Computed values

According to PBEsol, IrGe(110) in Pnma, orthorhombic (6.0 Å film) has a work function Φ of 4.75 eV.

According to HSE12s, a sheet of Cr3CoTe8 in C2/m (2 layers) has a work function Φ of 5.67 eV.